First-principles data

Calculations on a two-dimensional crystal of TiSnSe₂Te₂ (space group P2/m) (2-layer) with r²SCAN+D3(BJ) yield a mean nearest-neighbour distance of 2.681 Å, a geometric thickness (center to center of the outermost atoms) of 10.13 Å and an avg. interlayer spacing of 6.508 Å. Calculations on the Mg₈PdAu₂ (001) surface (space group Immm) (12.5 Å thin film) with DFT-r2SCAN yield a mean nearest-neighbour distance of 2.761 Å, a slab thickness between the outermost nuclei of 10.62 Å and a smallest interatomic separation of 2.647 Å. Calculations on the CuVO₃ (010) surface (space group Cm) (6.3 Å thin film) with DFT-PBEsol yield a mean nearest-neighbour distance of 1.716 Å, a slab thickness between the outermost nuclei of 5.292 Å and a smallest interatomic separation of 1.650 Å. Calculations on the BaNiSn (001) surface (space group P2₁3) (10.3 Å thin film) with DFT-r2SCAN yield a mean nearest-neighbour distance of 2.624 Å, a slab thickness between the outermost nuclei of 8.600 Å and a smallest interatomic separation of 2.419 Å. Calculations on the K₃WS₄ (001) surface (space group I4̄3m) (11.4 Å thin film) with DFT-r2SCAN yield a mean nearest-neighbour distance of 2.568 Å, a slab thickness between the outermost nuclei of 10.10 Å and a smallest interatomic separation of 2.223 Å. Calculations on the (010) surface of Sn2STe (space group Pmc21) (13.8 Å film) with DFT-HSE06 yield a mean nearest-neighbour distance of 2.693 Å, a slab thickness between the outermost nuclei of 12.37 Å and a smallest interatomic separation of 2.541 Å. With DFT-PBEsol, we obtain for a (112̄0)-oriented film of Rb₄BeP₂ (film thickness ~9 Å, plane indexed on the ordered lattice, Cd replacing the outermost Be atoms) a mean nearest-neighbour distance of 2.820 Å, a geometric thickness (center to center of the outermost atoms) of 6.195 Å and a nearest-neighbour separation between a substitutional atom and the host film of 2.374 Å. Calculations on the Rb₂TiF₅ (010) surface (space group Immm) (12.6 Å thin film) with DFT-r2SCAN yield a mean nearest-neighbour distance of 2.136 Å, a slab thickness between the outermost nuclei of 11.65 Å and a smallest interatomic separation of 1.883 Å. Calculations on a (001)-oriented film of Sc₃GeS₂ (approx. thickness: 11 Å, orientation: {110} (parent cubic basis), substitution: Y for outermost Sc) with DFT-PBEsol yield a mean nearest-neighbour distance of 2.615 Å, a geometric thickness (center to center of the outermost atoms) of 9.513 Å and a nearest-neighbour separation between a substitutional atom and the host film of 2.630 Å. With DFT-r2SCAN, we obtain for the (100) surface of NbRh5 (space group Cmmm) (5.7 Å film) a mean nearest-neighbour distance of 2.639 Å, a slab thickness between the outermost nuclei of 3.754 Å and a smallest interatomic separation of 2.608 Å. With DFT-r2SCAN, we obtain for the Rh2O3(II)-type ferric oxide (100) surface (space group Pbcn) (6.9 Å thin film) a mean nearest-neighbour distance of 1.925 Å, a slab thickness between the outermost nuclei of 5.800 Å and a smallest interatomic separation of 1.859 Å. With DFT-PBEsol, we obtain for the (10-11) surface of IrCo (space group R-3m) (9.1 Å film) a mean nearest-neighbour distance of 2.464 Å, a slab thickness between the outermost nuclei of 8.330 Å and a smallest interatomic separation of 2.393 Å. Calculations on the (010) surface of In2AlAs3 (space group Imm2) (18.9 Å film) with DFT-r2SCAN yield a mean nearest-neighbour distance of 2.520 Å, a slab thickness between the outermost nuclei of 17.15 Å and a smallest interatomic separation of 2.449 Å. Calculations on the MgYPd (001) surface (space group Pnma) (8.6 Å thin film) with DFT-r2SCAN yield a mean nearest-neighbour distance of 2.746 Å, a slab thickness between the outermost nuclei of 7.119 Å and a smallest interatomic separation of 2.663 Å. Calculations on the Ca₂MgAsSb (100) surface (space group Cmc2₁) (4.4 Å thin film) with DFT-HSE06 yield a mean nearest-neighbour distance of 2.756 Å, a slab thickness between the outermost nuclei of 2.557 Å and a smallest interatomic separation of 2.624 Å. Calculations on a (101̄0)-oriented film of platinum (Pt) (approx. thickness 10 Å, Rh instead of the outermost Pt) with DFT-PBEsol yield a mean nearest-neighbour distance of 2.654 Å, a geometric thickness (center to center of the outermost atoms) of 6.897 Å and a nearest-neighbour separation between a substitutional atom and the host film of 2.654 Å. With DFT-PBEsol, we obtain for the Hg₅S₃Se₂ (100) surface (space group C2) (14.2 Å thin film) a mean nearest-neighbour distance of 2.479 Å, a slab thickness between the outermost nuclei of 13.98 Å and a smallest interatomic separation of 2.322 Å. With DFT-HSE06, we obtain for the (110) face of tantalum nitride (TaN) (space group I4₁md) (5.1 Å thin film) a mean nearest-neighbour distance of 2.100 Å, a slab thickness between the outermost nuclei of 4.055 Å and a smallest interatomic separation of 2.070 Å. Calculations on the Fe₈Sn (001) surface (space group I4/mmm) (5.3 Å thin film) with DFT-PBEsol yield a mean nearest-neighbour distance of 2.450 Å, a slab thickness between the outermost nuclei of 4.542 Å and a smallest interatomic separation of 2.385 Å. With DFT-r2SCAN, we obtain for the HfZrSn (100) surface (space group P4/nmm) (10.2 Å thin film) a mean nearest-neighbour distance of 2.954 Å, a slab thickness between the outermost nuclei of 8.555 Å and a smallest interatomic separation of 2.872 Å. With DFT-PBEsol, we obtain for the RbK₂NbO₄ (100) surface (space group I4̄2m) (8.9 Å thin film) a mean nearest-neighbour distance of 2.128 Å, a slab thickness between the outermost nuclei of 7.882 Å and a smallest interatomic separation of 1.839 Å. Calculations on a two-dimensional crystal of WMoS₂Se₂ (space group P2/m) (1 ML) with HSE06+D3 yield a mean nearest-neighbour distance of 2.429 Å, a geometric thickness (center to center of the outermost atoms) of 3.214 Å, a cell parameter a of 3.204 Å and a b lattice parameter of 5.553 Å. Calculations on the ZrIr₆Al₅ (010) surface (space group Cmmm) (12.5 Å thin film) with DFT-r2SCAN yield a mean nearest-neighbour distance of 2.597 Å, a slab thickness between the outermost nuclei of 10.78 Å and a smallest interatomic separation of 2.559 Å. With DFT-r2SCAN, we obtain for the (11-20) surface of Rh3Zn2Sb (space group P-3m1) (8.7 Å film) a mean nearest-neighbour distance of 2.570 Å, a slab thickness between the outermost nuclei of 6.971 Å and a smallest interatomic separation of 2.536 Å. Calculations on the (010) surface of Hf5ZrRu6 (space group Cmmm) (20.5 Å film) with DFT-r2SCAN yield a mean nearest-neighbour distance of 2.751 Å, a slab thickness between the outermost nuclei of 18.39 Å and a smallest interatomic separation of 2.631 Å. With DFT-r2SCAN, we obtain for the (110) face of bismuth niobate (BiNbO₄) (space group Cmc2₁) (7.6 Å thin film) a mean nearest-neighbour distance of 1.972 Å, a slab thickness between the outermost nuclei of 7.228 Å and a smallest interatomic separation of 1.748 Å. Calculations on the Hf₂ZrRhAu₂Al₃ (010) surface (space group Amm2) (11.6 Å thin film) with DFT-r2SCAN yield a mean nearest-neighbour distance of 2.603 Å, a slab thickness between the outermost nuclei of 10.13 Å and a smallest interatomic separation of 2.499 Å. Calculations on the MgLa₄Cu (101) surface (space group P4/mmm) (10.6 Å thin film) with DFT-r2SCAN yield a mean nearest-neighbour distance of 3.123 Å, a slab thickness between the outermost nuclei of 9.608 Å and a smallest interatomic separation of 2.877 Å. With DFT-r2SCAN, we obtain for the Y₆Bi₃TeSe₂ (010) surface (space group C2/m) (12.8 Å thin film) a mean nearest-neighbour distance of 2.975 Å, a slab thickness between the outermost nuclei of 11.53 Å and a smallest interatomic separation of 2.861 Å. Calculations on the MgCdTe₂ (112̄0) surface (space group R3m) (11.4 Å thin film) with DFT-HSE06 yield a mean nearest-neighbour distance of 2.772 Å, a slab thickness between the outermost nuclei of 9.689 Å and a smallest interatomic separation of 2.721 Å. With r²SCAN+D3(BJ), we obtain for a two-dimensional crystal of NbTi₂Te₆ (space group C2/m) (2-layer) a mean nearest-neighbour distance of 2.767 Å, a geometric thickness (center to center of the outermost atoms) of 10.49 Å and an avg. interlayer spacing of 6.934 Å. Calculations on the TiCoNiZn (100) surface (space group I4̄m2) (5.8 Å thin film) with DFT-r2SCAN yield a mean nearest-neighbour distance of 2.435 Å, a slab thickness between the outermost nuclei of 4.209 Å and a smallest interatomic separation of 2.352 Å.